OH-terminated amorphous SiO₂ (4.1 OH nm⁻²), reaction O-[C3H9Si]* + HfCpCl3 → O-Hf(C5H5)Cl2* + [C3H9Si]Cl (HfCpCl3 = trichloro(cyclopentadienyl)hafnium) at a full inhibitor layer of (dimethylamino)trimethylsilane (bound by SiMe3(NMe2) + H* → SiC3H9* + C2H7N; 2.8 per nm²), 1.45 nm² supercell, gas pressure 10 Pa by transition-state theory on rev-vdW-DF2//r2SCAN+rVV10 (remark: not checked against measurements; one patch of a glass that a learned potential made; the slab has a lower form; with estimated vibrations) => log10 of the net rate per site in s⁻¹, ignoring competing reactions (150 °C) -20.8, log10 of the net rate per site in s⁻¹, ignoring competing reactions (250 °C) -17.3, log10 of the net rate per site in s⁻¹, ignoring competing reactions (350 °C) -14.9